DFT results

TMS-capped α-cristobalite SiO2(101) (2.4 OTMS/nm², 2.4 OH/nm²), etch step (*O)Si(CH3)3 + HF(g) → *OH + SiF(CH3)3(g) (HF breaking the last Si-O back bond), 1.63 nm² supercell by RPBE//r²SCAN+rVV10 (remark: r2SCAN+rVV10 missed its lab check on barriers) -> activation barrier (from the adsorbed state) 1.22 eV, transition-state energy (relative to the separated reactants) 1.23 eV, reverse barrier (from the adsorbed products) 2.57 eV
H-terminated Si(100)-(2×1), one H per surface dimer atom, reaction Si-H* + Ru(chd)(CO)3 → Si-Ru(CO)3(chd·H)* (Ru(chd)(CO)3 = tricarbonyl(1,3-cyclohexadiene)ruthenium), surface cell area 1.18 nm² by r²SCAN+rVV10 (remark: this method missed its lab check on barriers; the saddle may be that of another motion) -> activation barrier (from the adsorbed state) 1.25 eV, transition-state energy (relative to the separated reactants) 0.77 eV